Calculated properties

LuSi2NbO8 (I-4), Sb substituting for Si (site 2 of 2), 1 in 8 by DFT-LDA (remark: doubtful: it includes the strain energy of another functional's geometry) → ΔE_sub 6.2 eV
Sr2AlNbO6 (Fm-3m), Mo substituting for Al, 1 in 4 by TM (remark: doubtful: it includes the strain energy of another functional's geometry) → ΔE_sub 4.6 eV
Sn5Ge4Si3 (Cm), bismuth-on-tin substitution (next to 1 Ge and 3 Sn), 1 of 15 replaced by SG4 (remark: doubtful: it includes the strain energy of another functional's geometry) → ΔE_sub 0.6 eV
Ga3PAsSb (Pm), Cd substituting for Ga (site 6 of 6), 1 in 12 by PET-OMAD-S (machine-learned potential) → ΔE_sub 0.8 eV
CuO (P42/mmc), bismuth-on-copper substitution, 1 of 16 replaced by GGA-PBEsol → ΔE_sub 0.2 eV
ordered Ba2SeI0.5Br0.5 (P2/m), sulfur-on-selenium substitution (site 2 of 2), 1 of 8 replaced by r²SCAN → ΔE_sub -0.2 eV
Cu3In2GaSe6 (C2), Mn substituting for Cu (site 2 of 4), 1 in 6 by rMS-RPBEl (remark: doubtful: it includes the strain energy of another functional's geometry) → ΔE_sub 0.1 eV
D022 TiAl3, copper-on-aluminum substitution (site 1 of 2), 1 of 27 replaced by DFT-LDA (remark: doubtful: it includes the strain energy of another functional's geometry) → ΔE_sub 1.1 eV
NbIn (I4/mmm), gallium-on-indium substitution, 1 of 12 replaced by r²SCAN → ΔE_sub -0.1 eV
PtNiAl2 (I-4m2), Zn substituting for Pt, 1 in 9 by r²SCAN → ΔE_sub 1.7 eV
1T-TaS2, hafnium-on-tantalum substitution, 1 of 9 replaced by HSE06+D3(BJ) → ΔE_sub -1.5 eV
Nb2S (C2/m), nitrogen-on-sulfur substitution (site 1 of 2), 1 of 12 replaced by HSE (remark: doubtful: it includes the strain energy of another functional's geometry) → ΔE_sub 1.7 eV
GeCu2O4 (Fddd), tantalum-on-germanium substitution, 1 of 4 replaced by SevenNet-0 (machine-learned potential) (remark: not the ground state; doubtful: it relaxed to a cell whose proportions differ from the given one's by over 8%) → ΔE_sub -4.0 eV
Cs2CaF4 (I4/mmm), Ba substituting for Cs, 1 in 10 by r²SCAN → ΔE_sub 0.9 eV
Y2Pd3ZnSi4 (P-4m2), nickel-on-palladium substitution (5-fold site), 1 of 12 replaced by GGA-PBEsol → ΔE_sub -0.2 eV
HfZrSeTe3 (Cm), Sb substituting for Te (site 2 of 3), 1 in 18 by HSE06+D3(BJ) (remark: doubtful: it includes the strain energy of another functional's geometry) → ΔE_sub 1.5 eV
Ti4TaAl5 (P4/mmm), indium-on-aluminum substitution (site 2 of 3), 1 of 20 replaced by r²SCAN → ΔE_sub 0.7 eV
Cu5Al4 (I4/mmm), palladium-on-copper substitution (next to 4 Al and 8 Cu), 1 of 15 replaced by SevenNet-l3i5 (machine-learned potential) → ΔE_sub -0.9 eV
Sc2CoSiGe (C2/m), hafnium-on-scandium substitution (6-fold site), 1 of 12 replaced by GGA-PBEsol → ΔE_sub 0.3 eV
Mn2Ir9Rh (P4/mmm), zinc-on-rhodium substitution, 1 of 4 replaced by MACE-MPA-0 (machine-learned potential) → ΔE_sub -0.2 eV
NiCuSn4 (P4/mmm), aluminum-on-tin substitution, 1 of 16 replaced by HSE → ΔE_sub -0.4 eV
La2IrRhP2O2 (P-4m2), indium-on-rhodium substitution, 1 of 4 replaced by HSE → ΔE_sub 3.6 eV
Ag3Cu (P4/nmm), gold-on-silver substitution (site 3 of 3), 1 of 24 replaced by GGA-PBEsol → ΔE_sub -0.3 eV
Nb2Pd (P4/nmm), lithium-on-palladium substitution, 1 of 8 replaced by r²SCAN → ΔE_sub 1.1 eV
Sc3ZrPd12 (P4/mmm), tantalum-on-scandium substitution (site 2 of 2), 1 of 6 replaced by r²SCAN → ΔE_sub 1.1 eV
cubic double perovskite Sr2AlTaO6, zinc-on-aluminum substitution, 1 of 4 replaced by r²SCAN → ΔE_sub 6.6 eV
Sb2Se2Te (R3m), germanium-on-tellurium substitution, 1 of 7 replaced by rVV10 → ΔE_sub 1.3 eV
Ti2W3N5 (P-6m2), boron-on-nitrogen substitution (site 2 of 3), 1 of 20 replaced by HSE → ΔE_sub 1.5 eV
Nb3WMo4 (P4/mmm), vanadium-on-tungsten substitution, 1 of 4 replaced by r²SCAN → ΔE_sub 0.0 eV
ScRh6As4 (P-6m2), antimony-on-arsenic substitution (9-fold site), 1 of 12 replaced by OFR2 (remark: doubtful: it includes the strain energy of another functional's geometry) → ΔE_sub 0.4 eV
Ru2Al3 (I4/mmm), chromium-on-aluminum substitution (next to 6 Al and 8 Ru), 1 of 15 replaced by r²SCAN (remark: doubtful: it includes the strain energy of another functional's geometry) → ΔE_sub 1.6 eV
BeCdSe2 (I-42d), gallium-on-beryllium substitution, 1 of 8 replaced by MACE-MPA-0 (machine-learned potential) → ΔE_sub 0.8 eV